* Mo(110) (clean surface), surface Mo atom (bonded to 10 Mo, and to N and Sn of the adsorbate; 0.2 Å above the adsorbate-free surface's top heavy atom; one of 3 alike) beside reacted Sn(NMe2)4 (split into C4H12N2Sn (on Mo) and 2 × C2H6N (on Mo)), areal coverage of 0.89 per square nanometer: PBEsol ΔSCF on r2SCAN+rVV10 geometries (remark: its lab check passed, but had no case like this; other products may be lower) molybdenum 3d5/2 electron binding energy below the Fermi level after calibration against a single experimental peak 227.77 eV, Mo 3d5/2 core-level shift with respect to the substrate line -0.12 eV